Calculated properties

* Ta₃B₄ (Immm), substitutional copper impurity at the tantalum site (CuTa) (7-fold site), 1-in-15 replacement: r²SCAN electronic density of states near the Fermi level (within about 0.4 eV) 0.207 states/eV per atom
* W₃TaS₅Se₃ (P3m1): GFN1-xTB (tight binding) electronic density of states near the Fermi level (within about 0.4 eV) 0.301 states/eV per atom
* TaInOBr₄ (P1), neutral bromine monovacancy (VBr) (site 1 of 2), 28 atoms/cell: r²SCAN+rVV10+SOC calculated widest gap in the density of states around EF 1.240 eV, calculated E_LUMO − E_HOMO 0.000 eV
* Co₂La₂Mg (P4/mbm), (101) face, 8.7 Å thick layer: PBEsol calculated energy band gap 0.00 eV
* Sb₂AsS₂ (C2/m), substitutional platinum impurity at the antimony site (PtSb) (3-fold site), 1-in-12 replacement: r²SCAN+D3(BJ) a 10.61 Å, unit cell dimension b 3.953 Å, c-axis length 12.27 Å, mean dopant–neighbour distance over the 3 closest atoms 2.415 Å, change in average atomic volume -2.528 %
* Ta3W (P4/mmm), Ti substituting for W, 1 in 8: HSE06 energy of substitution 0.19 eV
* Zr₂HfN₃ (P6̄m2), neutral zirconium-on-hafnium antisite (ZrHf), 48-site supercell, all Δμ = 0 relative to the elemental phases: PET-OMAD-S (machine-learned potential) ΔEf -0.05 eV
* InZnGeAs₃ (Cm), (010) face, 6.1 Å thick layer: r²SCAN+D3(BJ)-ATM surface energy γ 0.76 J/m^2
* Hg₂RbF₅ (Immm), substitutional copper impurity at the mercury site (CuHg), 1-in-10 replacement: mTASK net magnetic moment of the simulation cell (spin only) 1 μB, max. atomic spin moment ms 0.782 μB
* PtNa₂S₂ (Immm), (010) face, 13.2 Å thick layer: LDA (remark: doubtful: it includes the strain energy of another functional's geometry) surface energy γ 0.42 J/m^2
* AlGa₂InAs₄ (Pmm2), neutral gallium monovacancy (VGa) (site 1 of 2), 32 atoms/cell: LDA (remark: doubtful) net magnetic moment of the simulation cell (spin only) 0.000 μB, max. atomic spin moment ms 0.000 μB
* Al₂GaIn₇P₈Sb₂ (Pm): r²SCAN enthalpy of formation -0.35 eV atom⁻¹
* SrIr4Ga2Ge4, (001) film, about 9 Å thick (on the ordered crystal's own axes), with Si for the outermost Ge: mBEEF vacuum work function 4.90 eV
* Al₄CuRu₃ (Pmmm), neutral aluminum-on-ruthenium antisite (AlRu) (8-fold site), 32-site supercell, all Δμ = 0 relative to the elemental phases: r²SCAN ΔEf 1.32 eV
* GaPdF₆ (P1̄): r²SCAN electronic density of states near the Fermi level (within about 0.4 eV) 0.359 states/eV per atom
* Ni₂B (Pnma), (001) face, 9.3 Å thick layer: HSE06 vacuum work function 4.86 eV
* Sn₇MgO₈ (Amm2), 2D slab, 2 monolayers: HSE06+D3(BJ) calculated energy band gap 2.17 eV
* Hg2SSe (I-42d): Stillinger-Weber (force field) lowest zone-centre optic mode frequency (negative when imaginary) 67.39 cm^-1
* CdTe (P42/mnm): PBEsol a 7.911 Å, c-axis length 4.616 Å, ρ 5.518 g/cc, mean nearest-neighbor separation 2.791 Å, mean bond length at the Cd site for 4-fold coordination 2.819 Å; vs expt.: CdTe (F-43m): density = 5.85 g/cm³ (polycrystal, hot-pressed)
* Ca2LaY (P4mm), (110) surface, 7.9 Å film: MS-PBEl (remark: doubtful: it includes the strain energy of another functional's geometry) surface energy γ 0.62 J/m^2
* InMgCa (P31m), neutral argon at an interstitial site (Arᵢ), 27 atoms/cell: HSE06 electronic density of states near the Fermi level (within about 0.4 eV) 0.400 states/eV per atom
* Rh₂La₅Ge (Fmmm), substitutional arsenic impurity at the germanium site (AsGe), 1-in-4 replacement: r²SCAN a 11.36 Å, unit cell dimension b 11.38 Å, c-axis length 13.53 Å, mean dopant–neighbour distance over the 10 closest atoms 3.374 Å, change in average atomic volume -0.085 %
* Y₂CS (P6₃/mmc), (112̄0) face, 3.7 Å thick layer: r²SCAN surface energy γ 1.20 J/m^2
* InTi₂S (R3̄m), substitutional bromine impurity at the sulfur site (BrS), Br doping level: 25%: MS0 electronic density of states near the Fermi level (within about 0.4 eV) 0.821 states/eV per atom
* NiPt₆Fe₂ (Fmmm): HSE06 net magnetic moment μ 1.17 μB per atom
* AlGa₂AsSb₂ (P2), substitutional germanium impurity at the antimony site (GeSb) (site 3 of 3), 1-in-8 replacement: HSE06 (remark: doubtful: it includes the strain energy of another functional's geometry) energy of substitution 0.97 eV
* SnGe (P4̄m2), substitutional arsenic impurity at the germanium site (AsGe) (next to 2 Ge and 2 Sn), 1-in-16 replacement: BEEF-vdW (remark: doubtful) energy of substitution 0.04 eV
* SnW₂TaS₈, substitutional chlorine impurity at the sulfur site (ClS) (next to 3 W) in a sheet, 1-in-32 replacement: HSE06 energy of substitution 0.20 eV
* Al₇Nb₆ (R3̄m), substitutional mercury impurity at the aluminum site (HgAl) (6-fold site), 1-in-28 replacement: r²SCAN+rVV10 energy of substitution 0.52 eV
* LuCuIn (P-62m), (10-10) surface, 6.3 Å film: r²SCAN surface energy γ 1.55 J/m^2
* TiNb2Mo (Fm-3m), W substituting for Nb, 1 in 32: PET-OMat-S (machine-learned potential) energy of substitution -0.02 eV
* NiPt₂Co (I4/mmm), (100) face, 7.5 Å thick layer: HSE06 (remark: doubtful: the cells may be in different spin or electronic states, so their differences needn't come from the stated change) vacuum work function 4.73 eV